| compound | symmetry | functional | result |
|---|---|---|---|
| Ca3(SeO3)2Cl2 | C2 | DFT (r2SCAN) | Vzz(Se) -36.4 ×10²¹ V/m²; EFG asymmetry parameter η at the Se site 0.12; Vzz(Cl) 2.60 ×10²¹ V/m²; EFG asymmetry parameter η at the Cl site 0.76; Cl quadrupolar coupling constant CQ (absolute value) 5.15 MHz; highest Cl NQR frequency 2.81 MHz |
| Cs2RbTaPo4 | I-42m | r²SCAN+rVV10 | Vzz(Cs) -9.16 ×10²¹ V/m²; EFG asymmetry parameter η at the Cs site 0.28; Cs quadrupolar coupling constant CQ (absolute value) 0.760 MHz; highest Cs NQR frequency 0.162 MHz; Vzz(Rb) -5.11 ×10²¹ V/m²; EFG asymmetry parameter η at the Rb site 0.00 |
| Nb2Cr3Si | P63/mmc | DFT (r2SCAN) | Vzz(Nb) -3.07 ×10²¹ V/m²; EFG asymmetry parameter η at the Nb site 0.00; Nb quadrupolar coupling constant CQ (absolute value) 23.8 MHz; highest Nb NQR frequency 3.96 MHz; Vzz(Cr) 4.82 ×10²¹ V/m²; EFG asymmetry parameter η at the Cr site 0.84 |
| tetragonal La-Ni-Cu-Ga compound La2Ni3CuGa4 | P-4m2 | DFT (r2SCAN) | Vzz(La) 4.48 ×10²¹ V/m²; EFG asymmetry parameter η at the La site 0.39; La quadrupolar coupling constant CQ (absolute value) 22.3 MHz; highest La NQR frequency 4.71 MHz; Vzz(Cu) 2.68 ×10²¹ V/m²; EFG asymmetry parameter η at the Cu site 0.00 |
| tetragonal BeZnSn2As4 (beryllium zinc tin arsenide) | I-42m | DFT (r2SCAN) | Vzz(Be) 0.045 ×10²¹ V/m²; EFG asymmetry parameter η at the Be site 0.00; Be quadrupolar coupling constant CQ (absolute value) 0.058 MHz; highest Be NQR frequency 0.029 MHz; Vzz(Zn) 2.11 ×10²¹ V/m²; EFG asymmetry parameter η at the Zn site 0.00 |
| hexagonal Y-Cu-Sn compound YCuSn | P63/mmc | DFT (r2SCAN) | Vzz(Sn) 3.02 ×10²¹ V/m²; EFG asymmetry parameter η at the Sn site 0.00 |
| tetragonal La-Mn-Ga compound LaMnGa3 | I-4m2 | DFT (r2SCAN) | Vzz(La) 5.24 ×10²¹ V/m²; EFG asymmetry parameter η at the La site 0.00; La quadrupolar coupling constant CQ (absolute value) 26.1 MHz; highest La NQR frequency 5.59 MHz; Vzz(Mn) -4.14 ×10²¹ V/m²; EFG asymmetry parameter η at the Mn site 0.00 |
| rhombohedral Ba-Pd compound Ba2Pd17 | R-3m | DFT (r2SCAN) | Vzz(Ba) 2.82 ×10²¹ V/m²; EFG asymmetry parameter η at the Ba site 0.00; Ba quadrupolar coupling constant CQ (absolute value) 16.1 MHz; highest Ba NQR frequency 8.06 MHz |
| LiCaUS4 | Imma | r²SCAN+rVV10 | Vzz(Li) -0.046 ×10²¹ V/m²; EFG asymmetry parameter η at the Li site 0.71; Li quadrupolar coupling constant CQ (absolute value) 0.045 MHz; highest Li NQR frequency 0.024 MHz; Vzz(Ca) 1.27 ×10²¹ V/m²; EFG asymmetry parameter η at the Ca site 0.23 |
| triclinic AgNiSO4F | P-1 | r²SCAN+U | Vzz(Ag) 7.46 ×10²¹ V/m²; EFG asymmetry parameter η at the Ag site 0.84; Vzz(S) -0.84 ×10²¹ V/m²; EFG asymmetry parameter η at the S site 0.54; S quadrupolar coupling constant CQ (absolute value) 1.41 MHz; highest S NQR frequency 0.741 MHz |
| orthorhombic Y3O4Br | Cmcm | DFT (r2SCAN) | Vzz(Br) -8.22 ×10²¹ V/m²; EFG asymmetry parameter η at the Br site 0.59; Br quadrupolar coupling constant CQ (absolute value) 61.3 MHz; highest Br NQR frequency 32.4 MHz |
| tetragonal Mg-Ag-In compound MgAg2In | P4/mmm | DFT (r2SCAN) | Vzz(Mg) 0.47 ×10²¹ V/m²; EFG asymmetry parameter η at the Mg site 0.00; Mg quadrupolar coupling constant CQ (absolute value) 2.26 MHz; highest Mg NQR frequency 0.677 MHz; Vzz(Ag) -2.84 ×10²¹ V/m²; EFG asymmetry parameter η at the Ag site 0.00 |